Calculated properties

PBEsol+U gives Cu4Mg2SiGeSe4S4 [Amm2] (remark: doubtful: it includes the strain energy of another functional's geometry) an energy of mixing from Cu4Mg2SiGeS8 and Cu4Mg2SiGeSe8 in the Amm2 structure of 6.753 meV/atom.